Computed values

[Ni(C3H4N2)2(H2O)4]²⁺(aq), octahedral, triplet, ligand bound by 2 ring N, protonated at ring N ×2; ligand, in any protonation state: imidazole
functional: B3LYP-D4/C-PCM with no outer waters
r(Ni–N_ring): 2.046 Å
r_min(Ni–O_water): 2.130 Å
max. nickel–water bond length r(Ni–O_w): 2.142 Å

aqueous [Ni(C2H3N3)2(H2O)4]²⁺, octahedral, triplet, ligand bound by 2 ring N, protonated at ring N ×2; ligand, in any protonation state: 1,2,4-triazole
functional: B3LYP-D4/C-PCM with no outer waters
r(Ni–N_ring): 2.058 Å
r_min(Ni–O_water): 2.109 Å
max. nickel–water bond length r(Ni–O_w): 2.129 Å